DFT results

1. Si<sub>2</sub>H<sub>6</sub>* → SiH<sub>3</sub>SiH<sub>2</sub>* + H* on Cl-precovered, Si-terminated Mo<sub>3</sub>Si(110) (8.9 Cl/nm²), slab cell with a surface area of 1.35 nm²: rev-vdW-DF2 (remark: this method missed its lab check on clean surfaces' barriers; an adsorbed state may be short-lived; the layer rearranges into a higher form than its reference, and a lower one may exist; no saddle, and the path may rise further) maximum energy along the proposed reaction path, relative to the adsorbed reactant 1.03 eV
2. film of HfO<sub>2</sub> on SiO<sub>2</sub>-covered Si(001), Hf atom (bonded to 7 O at 1.95 to 2.48 Å; 2.5 Å from the defect's centre; 4.7 Å into the amorphous HfO2 from the SiO2/HfO2 interface nearest the channel's upper face) at an O vacancy (charge +2; 4.5 Å into the amorphous HfO2 from the SiO2/HfO2 interface nearest the channel's upper face) in a stack: hybrid DFT (HSE06) (remark: one small model of the interface; includes a wider rearrangement of the stack) IAO-derived net atomic charge q(Hf) in the ground state 1.51 e
3. ruthenium aluminide (Pm-3m, No. 221), C in an interstitial position (C<sub>i</sub>), CsCl-type, supercell with 108 lattice sites: DFT (r2SCAN) (remark: not checked against measurements) formation-energy difference E<sub>f</sub>(off-centre C on vacant Al site) − E<sub>f</sub>(this configuration), Ru-rich limit 1.33 eV, energetic preference over off-centered C on a vacant Ru site at the Ru-rich limit 1.78 eV
4. amorphous In-Ga oxide (In:Ga = 1:1), O atom (bonded to 1 In and 2 Ga; 2.86 Å from the defect) at interstitial H (charge -1; as a hydroxyl; nearest metals In at 2.4 Å, Ga at 2.6 Å, In at 2.8 Å, Ga at 3.1 Å and Ga at 3.3 Å): DFT (r2SCAN) (remark: such values missed their lab check; a learned potential made the glass; metals trap two of the electrons, and in HSE06 such forms are almost never as stable as charge +1) C_Q (e²qQ/h) of ¹⁷O 3.76 MHz, η (EFG) 0.69
5. B diffusion along the coincidence-site-lattice interface between Rh(111) and Ta-terminated WC-structured TaN(0001), domain-matched at 16:13 surface unit cells, 13.9° twist, TaN carrying strains of 1.5% and 1.5%: RPBE (remark: the same calculation in r2SCAN missed its lab check; an idealized interface) relative stability of substitutional B (energy above the lowest-energy B state there) 0.98 eV, relative energy of interstitial B, referenced to the most stable B state there 0.00 eV
6. pristine monoclinic HfO<sub>2</sub>(001), etch step Br2(g) → Br (on 1 Hf and 1 O) + Br (on 2 Hf), with the surface's Hf-O formed, and Hf-O parted (Br2 breaking its Br-Br bond), 1.06 nm² slab cell: r2SCAN+rVV10 (remark: not checked against measurements; the surface is metastable, as it has a lower form) energy of adsorption before the reaction step (negative if bound) -1.65 eV, energy of the product relative to the separated reactants -1.61 eV
7. Ga-Zn-O in the amorphous phase (Ga:Zn at. ratio 2:1), O atom (bonded to 2 Ga and 1 Zn; 2.45 Å from the defect) at interstitial H (charge -1; as H on metal; nearest metals Zn at 1.6 Å, Ga at 1.9 Å, Ga at 2.9 Å, Ga at 2.9 Å and Ga at 3.0 Å): HSE06 on r2SCAN geometries (remark: such values missed their lab check; a learned potential made the glass; usually not the lowest form at this charge; the sign means little, as η is near 1) C_Q (e²qQ/h) of ¹⁷O -4.49 MHz
8. H interstitial in amorphous In-W-Zn-O (In:W:Zn = 3:1:2), charge +1, hydroxyl O bonded to In at 2.10 and 2.16 Å, next O at 2.3 Å from H: DFT (r2SCAN) (remark: a learned potential made the glass; this method's wavenumbers just missed their lab check) harmonic O–H bond-stretching wavenumber 3752 cm-1, O–H distance 0.965 angstrom, q<sub>Bader</sub>(H) 0.58 e